1. am-InGaZnO4, O atom (bonded to 3 In; 1.93 Å from the defect) at interstitial H (charge -1; as a hydroxyl; nearest metals Ga at 2.3 Å, In at 2.8 Å, In at 2.9 Å, In at 3.2 Å and In at 3.3 Å): r²SCAN (remark: such values missed their lab check; a learned potential made the glass; it may ionize in a larger cell; metals trap two of the electrons, and in HSE06 such forms are almost never as stable as charge +1) C_Q (e²qQ/h) of ¹⁷O 4.03 MHz, η_Q 0.32